First-principles data

According to PET-MAD-S 1.6 (machine-learned potential), CsCdTlF4 [I4mm] has an enthalpy of formation of -2.47 eV per atom.
According to DFT (r2SCAN), Heusler MnFe2Ga (remark: not the ground state) has a near-Fermi-level density of states (DOS, window half-width ≈ 0.2 eV) of 0.831 states/eV per atom, a mean Fermi speed of 2.804 10⁵ m/s, a spin polarization ratio near the Fermi energy of -41.59 % and a maximum local spin moment of 2.740 μB.
According to DFT-LDA, AgAlCl3Br [P1] (remark: without LO-TO splitting) has an ω_max(Γ) of 481 cm⁻¹.
At the r2SCAN+D3(BJ) level, YFCl2 [P63/mmc] shows a computed direct band gap of 4.951 eV.
At the DFT (PBEsol) level, CdHgBe5S7 [R3m] (remark: without LO-TO splitting) shows an ω_max(Γ) of 654 cm⁻¹.
At the mBEEF level, MoAgCu2 [Pmm2] shows a cell volume per atom of 14.0 Å^3/atom.
According to OFR2, BaGaGe [P-6m2] has an enthalpy of formation of -0.62 eV per atom.
According to LDA+U, BaPbTi3O8 [Cm] has an orientationally averaged effective hole mass (harmonic average) of 1.700 m₀.
Experimentally, BeO (hexagonal, P63mc) has a refractive index of 1.719 (293 K). According to evGW0@r2SCAN, β-beryllia has an optical absorption threshold at 10 per micron of 11.06 eV, a power reflection coefficient at 589 nm of 5.172 %, a real part of the complex refractive index at 589 nm of 1.589, a k at 589 nm of 0.000, a real part of the complex refractive index at 193 nm of 1.659 and a k at 193 nm of 0.000.
According to HSEsol, YSc2GaN4 [Pmmm] has a computed E_gap of 1.51 eV.
At the DFT-LDA level, ordered BCl1.5I1.5 [Pm] (under 1.5 GPa) shows a computed direct band gap of 2.570 eV.
At the DFT (r2SCAN) level, silver gallium diselenide [P-4m2] (uniaxial strain ε = +0.8% along [110]) shows an energy difference ΔE with respect to the unstrained lattice of 0.127 meV per atom and a uniaxial stress (tension positive) of 0.224 GPa.
According to DFT (r2SCAN), Ca2ZnCdSi2 [C2/m] has a near-Fermi-level density of states (DOS, window half-width ≈ 0.4 eV) of 0.207 states/eV per atom and a Γ-point frequency of the computational cell's topmost phonon branch of 323.4 cm⁻¹.
According to DFT (r2SCAN), Hf2TiRh3 [P4/mmm] has a near-Fermi-level density of states (DOS, window half-width ≈ 0.2 eV) of 0.909 states/eV per atom, an intraband plasma frequency ω_p (E ∥ ab) of 5.312 eV and a ρλ perpendicular to the c-axis of 7.753 10⁻¹⁶ Ω m².
According to PET-OMAD-S+D3(BJ) (machine-learned potential), HfZrTiS6 [Cm] (+2.4% [010] uniaxial strain, lateral dimensions fixed) has a lowest q = 0 optical phonon frequency ν_opt (minus sign if imaginary) of 61.13 cm⁻¹.
At the DFT (r2SCAN) level, Cu6SnWSe4S4 [Imm2] shows a lowest q = 0 optical phonon frequency ν_opt (minus sign if imaginary) of 48.59 cm⁻¹.
At the HSE06+D3(BJ) level, PdSnTe4 [C2/m] shows a computed E_gap of 0.00 eV.
According to DFT-LDA, MgZn3S2Te2 [R3m] has a lowest q = 0 optical phonon frequency ν_opt (minus sign if imaginary) of 19.01 cm⁻¹.
At the DD-r2SCANH level, HfSiGe2O8 [P2/m] shows a computed E_gap of 4.80 eV.
According to DFT-LDA, HfZrS2Se2 [Cm] (uniaxial strain ε = +3% along [010]) has a computed direct band gap of 0.616 eV.
At the PET-OMat-S (machine-learned potential) level, Hf4N [Pm-3m] (-2.25% uniaxial strain along [001], other dimensions held) shows a lowest q = 0 optical phonon frequency ν_opt (minus sign if imaginary) of 110.7 cm⁻¹.
According to r2SCAN+rVV10, titanium trisulfide [Cmcm] (+1.5% biaxial strain parallel to (010)) has an energy difference ΔE with respect to the unstrained lattice of 4.077 meV per atom and a mean in-plane stress σ_∥ (positive = tensile) of 2.244 GPa.
According to hybrid DFT (HSE06), SrCaAuSb [F-43m] (+1.5% [100] uniaxial strain, lateral dimensions fixed) has a lowest q = 0 optical phonon frequency ν_opt (minus sign if imaginary) of 41.48 cm⁻¹.
At the hybrid DFT (HSE06) level, RbLi2Sb [R-3m] shows a computed direct band gap of 1.087 eV.